Computed values

DFT-HSE06 predicts that a Ru_Zr center in monoclinic zirconium oxide (space group P21/c) (charge +1, spin 3/2, about C1 symmetry, nucleus: O with 1 Ru at 1.93 Å and 2 Zr at 2.12 Å, 1.93 Å from the atom with the most spin) has a ¹⁷O hyperfine coupling (A_xx + A_yy + A_zz)/3 of -3.59 MHz, a ¹⁷O anisotropic HFCC A_aniso (A∥ = A_iso + 2A_aniso) of -4.35 MHz, a ¹⁷O quadrupole coupling constant of -4.78 MHz, an asymmetry of the EFG tensor of 0.29, a spin-up minus spin-down electron count in the atom's Voronoi cell of 0.092 electrons and a PAW-sphere s spin population of the atom of 0.002 electrons.

ωB97M(2) with measured sublimation enthalpies gives the reaction MoCp2Cl2(g) + 10/3 O3(g) → Mo(s) + Cl2(g) + 10 CO(g) + 5 H2(g) (remark: the same calculation in ωB97M-V missed its lab check) a Δ_rH(298 K) of -16.78 eV.